DFT results

Within DFT-HSE06, an indium dopant on a boron site (In_B) (site 2 of 3) in AlB5N6 (space group C2, monoclinic) (1 out of 20) (remark: doubtful: the cell isn't fully relaxed) is found to have a computed largest gap near EF of 4.671 eV and a computed E_gap (HOMO-LUMO) of 4.671 eV.
A ruthenium dopant on an iron site (Ru_Fe) in LiNbFeSn (space group F-43m, cubic) (1 out of 8) was studied in DD-RSH-CAM, where its computed largest gap near EF equals 0.569 eV and its computed E_gap (HOMO-LUMO) equals 0.569 eV.
Within GW (G0W0 from r²SCAN), Na3Sr2CaSb2Bi (space group Amm2) is found to have a computed largest gap near EF of 1.468 eV and a computed E_gap (HOMO-LUMO) of 1.468 eV.
Within DFT (LDA), La2CN3Cl (space group Cmmm, orthorhombic) is found to have a computed largest gap near EF of 1.707 eV and a computed E_gap (HOMO-LUMO) of 1.707 eV.
Ge substituting for Al in CoAl2S4 (space group I41/amd) (1 in 8) was studied in DFT-HSE06 (remark: not the ground state; doubtful: the moment doesn't fit the electron count, so bands are partly filled on this k-mesh), where its computed largest gap near EF equals 0.716 eV, its computed E_gap (HOMO-LUMO) equals 0.000 eV, its net μ_spin per cell equals 11.5 Bohr magnetons and its highest spin magnetic moment among all atomic sites equals 2.544 Bohr magnetons.
Within DFT-HSE06, a selenium dopant on a sulfur site (Se_S) (next to 2 Ag and 2 Ga) in AgGa2S3I (space group Cm, monoclinic) (1 out of 15) is found to have a computed largest gap near EF of 2.030 eV and a computed E_gap (HOMO-LUMO) of 2.030 eV.
CsK2YbP2O8 (space group P-3m1) was studied in DFT-r2SCAN (remark: 4f levels left out), where its computed largest gap near EF equals 5.901 eV and its computed E_gap (HOMO-LUMO) equals 5.901 eV.
LiAlSi2O6 (space group C222, orthorhombic) was studied in optB88-vdW, where its computed largest gap near EF equals 5.014 eV and its computed E_gap (HOMO-LUMO) equals 5.014 eV.
Within DFT-r2SCAN, a copper dopant on a zinc site (Cu_Zn) (site 3 of 4) in Hg3Zn5Te8 (space group Cm, monoclinic) (1 out of 10) is found to have a computed largest gap near EF of 0.596 eV and a computed E_gap (HOMO-LUMO) of 0.000 eV.
Within HSE06+D3(BJ), AgGaP2Se6 (space group P-31c) is found to have a computed largest gap near EF of 1.434 eV and a computed E_gap (HOMO-LUMO) of 1.434 eV. As measured, AgGaP2Se6 (α, orthorhombic, Pbca) has a band gap of 2.6 eV.
Within GW (G0W0 from r²SCAN), ZnTe (space group P6422, hexagonal) is found to have a computed largest gap near EF of 1.437 eV and a computed E_gap (HOMO-LUMO) of 1.437 eV. Measurements on ZnTe (F-43m) find a band gap of 2.26 eV (bulk).
Hg substituting for Cd in Mg2CdSe2Te (space group Cm) (1 in 6) was studied in DFT-HSE06, where its computed largest gap near EF equals 2.626 eV and its computed E_gap (HOMO-LUMO) equals 2.626 eV.